* Ta4CN in P-3m1, neutral antisite C on the N sublattice (C(N)), 24 atoms per supercell: SCAN density of states within about 0.4 eV of the Fermi level 0.324 states/eV per atom
* Cu2Sb in P4/nmm, (100) surface, 4.0 Å film: revPBE density of states within about 0.2 eV of the Fermi level 0.825 states/eV per atom